Simulation summary

[r²SCAN] EuFe2Al8 [Pbam]: elastic constant C11 = 187 GPa, elastic constant C12 = 45.4 GPa, elastic constant C13 = 41.5 GPa, elastic constant C22 = 174 GPa, elastic constant C23 = 53.9 GPa, elastic constant C33 = 179 GPa
[r²SCAN] TbAl4 [Imma]: atomic volume = 18.8 Å3/atom
[HSE06] Tl4Ho3PuS8 [R-3m] (remark: 4f levels left out): computed bandgap energy = 2.05 eV
[r2SCAN+U] Ba2MnNbO6 [Pnma]: a-axis hole mass mh,a = 0.98 m_e, m*h,∥c = 1.2 m_e, hole effective mass along b = 1.5 m_e